| crystal | space group | case | theory | calculated Kane energy of the transition across the least direct gap [eV] |
|---|---|---|---|---|
| monoclinic Y2TiWO8 | C2, #5 | gap: HSE06, wavelength: 589, thickness: 500 | r²SCAN | 0.01 |